Simulation summary

- hydrogenated a-SiC containing 42 atom % H (Si40C44H60 supercell), reaction Si-Si + NH3 → Si-NH2 + H-Si of one molecule with one Si-Si bond, at one 2.39 Å bond picked for a low transition state, with the attacked Si bonded to 2 C and 2 Si, and the leaving Si to 1 H, 2 C and 1 Si at angles of 98°, 116° and 116° to the bond: r²SCAN+rVV10 (remark: barely checked against measurements; the glass is a bond-switching model; probably about 0.2 eV too low, to judge by coupled cluster on molecules) relative TS energy ΔE_TS (w.r.t. the gas-phase reactant and guest-free glass) 1.43 eV, E_TS − E(lowest state of the molecule beside the bond) 1.45 eV
- amorphous Si3N4 with 4.3 NH2 and 4.3 NH per nm², reaction [C5H7O2]* + MoO2Br2 → Br* + [C5H7O2]MoO2Br at a full inhibitor layer of acetylacetone (enol) (bound by Hacac + NH2* → C5H7O2* + NH3; 3.4 per nm²), 1.16 nm² cell: HSE06-D3(BJ)//r²SCAN+rVV10 (remark: not checked against measurements; a higher saddle may lie on the way; its edge-sharing tetrahedra may be unusually reactive; one patch of a glass that a learned potential made; the slab has a lower form) energy of the transition state with respect to the separated reactants 2.59 eV, activation energy from the adsorbed state 3.61 eV
- LiRuIn2 (space group Fm-3m), (001) top surface, current along [110], single crystal with fully diffuse surfaces: r²SCAN + a Boltzmann size-effect model (remark: not checked against measurements; its bulk resistivity comes from a calculation that missed its lab check) ρ(295 K) of a square wire, w = h = 5 nm 29.9 μΩ·cm, ρ(295 K) of a square wire, w = h = 10 nm 20.5 μΩ·cm, ρ(295 K) of a square wire, w = h = 20 nm 15.7 μΩ·cm
- AlCl4* → AlCl3* + Cl* on Al/Rh-terminated RhAl(110): harmonic transition-state theory on optB88-vdW//rev-vdW-DF2 (remark: the same calculation in rev-vdW-DF2 missed its lab check on barriers) log10(k_f/s⁻¹) at 200 °C 6.5, log10(k_f/s⁻¹) at 300 °C 7.5, log10(k_f/s⁻¹) at 400 °C 8.3, lg(k_rev/s⁻¹) at 300 °C, site-normalised, unit coverages 4.4
- low-density amorphous structure of InGaZnO4 at 5.53 grams per cubic centimetre, O atom (neighbours Zn at 2.00 Å (which has 4 O), Zn at 2.06 Å (5 O), Zn at 2.12 Å (4 O), In at 2.17 Å (6 O); 3.56 Å from the defect) at an O vacancy holding one H (charge 0; as H on metal; the missing O was bonded to 1 In, 1 Ga and 2 Zn; nearest metals Ga at 1.9 Å, Zn at 2.0 Å, In at 2.2 Å, Zn at 2.7 Å and Ga at 3.5 Å): LAK on r²SCAN geometries (remark: a learned potential made the glass; it may ionize in a larger cell; this form is never the stable one in HSE06) s-projected atomic spin population (PAW sphere) 0.011 electrons, p contribution to the atom's net spin in its projector augmented-wave (PAW) sphere 0.055 electrons
- the gas-phase reaction Zr(NMe2)(OMe)3 → ZrH(OMe)3 + MeN=CH2: ωB97M(2)//PBE0-D3(BJ) (remark: not checked against measurements) ΔrH(298 K) 186.3 kJ/mol
- O(2×1)/Mo(110) with threefold-hollow adsorption at θ_O = 0.5, surface Mo atom (bonded to H, O and 10 Mo; 1.1 Å below the adsorbate-free surface's top heavy atom) beside intact adsorbed SiH4, adsorbate coverage of 0.89 per nm²: r²SCAN ΔSCF on r²SCAN+rVV10 geometries (remark: its lab check passed, but had no case like this; at best metastable, as a reacted form is lower) Mo 3d5/2 binding energy (referenced to the Fermi level, calibrated to one measured line) 228.04 eV, XPS chemical shift of Mo 3d5/2 from the substrate component 0.15 eV, initial-state Mo 3d5/2 chemical shift referenced to the substrate signal 0.29 eV, Mo 3d5/2 final-state shift vs. the substrate line -0.14 eV
- P21/c monoclinic phase of HfO2 with Gd dopants at 6.25% of cation sites and charge-neutralizing O vacancies at 1.56% of sites, coherent with the (001) plane of the polar phase at -3% biaxial strain, in its own most stable orientation, one SQS supercell (Hf30Gd2O63): DFT-PBEsol (remark: not checked against measurements) min(a_pc, b_pc, c_pc) 4.885 Å, intermediate-length cell edge in the pseudocubic setting 5.090 Å, long-axis lattice parameter of the pseudocubic cell 5.430 Å
- dissociation of [NbOCl2(OH)2(H2O)]⁻ into [NbOCl2(OH)3]²⁻ and H⁺ in water: LC-ωPBE-D3(BJ)/SMD//B3LYP-D4 with no outer waters and a literature proton hydration energy (remark: the same calculation in ωB97M-V/SMD missed its lab check; the method's mean absolute error on like measurements is 4.1 log units) −log₁₀ K_a (T = 25 °C) 7.8
- MoH2Cp2 adsorbed on Mo/N-terminated β-Mo2N(001): detailed balance with unit sticking on RPBE//rev-vdW-DF2 (remark: the same calculation in rev-vdW-DF2 missed its lab check on binding energies) lg(k_des/s⁻¹) at T = 200 °C 3.7, lg(k_des/s⁻¹) at T = 300 °C 6.3, lg(k_des/s⁻¹) at T = 400 °C 8.0
- non-crystalline In–Ga–Zn oxide with [In]:[Ga]:[Zn] = 2:1:1, In atom (with a share of the trapped electrons; neighbours O at 2.08, 2.09 and 2.17 Å; nearest metal Zn at 2.86 Å; 1.47 Å from the defect) at an O vacancy (charge 0; the missing O was bonded to 1 In, 1 Ga and 2 Zn; nearest metals In at 1.5 Å, Ga at 1.8 Å, Zn at 1.8 Å, Zn at 2.8 Å and Ga at 3.7 Å): DFT-r2SCAN (remark: a learned potential made the glass) Δn_s in the atomic sphere relative to the same atom without the defect 0.09
- zincblende GeSi, Zn_Si, modeled as ordered, q = -2 defects at 1E20/cm³, 300 K, single-mode relaxation-time approximation, no phonon scattering by electrons or holes: HSE06 (partly with r²SCAN force constants) + T-matrix and Boltzmann transport (remark: the same calculation in r2SCAN missed its lab check on dopants that give free carriers; the real, disordered material conducts heat much less well) frequency below which phonons carry 50% of the heat 1.5 THz, phonon mean free path at 50% cumulative thermal conductivity 880 nm